r²SCAN+rVV10 predicts that Cs2GaTaSe3S2 in C2 has a ρ_calc of 4.88 g/cc, an E_hull (compound itself excluded from the hull) of 20 meV per atom and a crystal binding energy relative to isolated atoms of 4.25 eV per atom. r²SCAN gives Zr3Se in P42/n a ρ_calc of 7.10 g/cc, an E_hull (compound itself excluded from the hull) of 5 meV per atom, a crystal binding energy relative to isolated atoms of 5.69 eV per atom and a total DOS at the Fermi energy of 0.66 per eV per atom. r²SCAN predicts that BaCuGa in Pnma has a ρ_calc of 6.22 g/cc, an E_hull (compound itself excluded from the hull) of 124 meV per atom, a crystal binding energy relative to isolated atoms of 3.14 eV per atom and a total DOS at the Fermi energy of 0.32 per eV per atom. rev-vdW-DF2 gives Cs2La2S3 in P-3m1 a ρ_calc of 4.21 g/cc, an E_hull (compound itself excluded from the hull) of 32 meV per atom and a total DOS at the Fermi energy of 0.53 per eV per atom.